Simulation summary

Compound; Symmetry; Case; Functional; Remark; Net spin on the atom (in its Voronoi cell) [electrons]
3C-SiC; F-43m; Co on Si's site, 3C polytype, charge 0, spin 1/2, about Cs symmetry, nucleus: Si with 4 C at 1.86 to 1.89 Å, 3.13 Å from the atom with the most spin; PBEsol on HSE06 geometries; another electronic state than HSE06's; 0.018
monoclinic HfO2; P21/c; S on O's site next to a vacancy of O, charge -1, spin 1/2, on the O site with 3 Hf at a mean 2.08 Å and the O site with 3 Hf at a mean 2.08 Å, about C1 symmetry, nucleus: Hf with 7 O at 2.05 to 2.24 Å, 3.49 Å from the atom with the most spin; PBEsol on HSE06 geometries; this charge is never the stable one; 0.017